tetragonal actinium oxyfluoride (P4/nmm, tetragonal)
functional: r2SCAN
energy of formation: -4.13 eV per atom

cubic potassium sodium antimonide K2NaSb (F-43m, cubic)
functional: HSEsol
energy of formation: -0.47 eV per atom

triclinic lead copper rhenium oxide Pb2CuReO6 (P-1, triclinic)
functional: r2SCAN
energy of formation: -1.40 eV per atom

hexagonal chromium manganese carbide CrMn6C3 (P6_3mc, hexagonal)
functional: PBE
energy of formation: -0.06 eV per atom

orthorhombic EuB2O3F2 (Pnma, orthorhombic)
functional: r2SCAN
energy of formation: -3.10 eV per atom

tetragonal rubidium cobalt platinum fluoride Rb2CoPtF6 (P4/mmm, tetragonal)
functional: r2SCAN+U
energy of formation: -2.24 eV per atom

KNbTeO6 (Pnma)
functional: r2SCANh
energy of formation: -2.04 eV per atom

hexagonal Nb4WN3H2 (P-6m2, hexagonal)
functional: r2SCAN
energy of formation: -0.76 eV per atom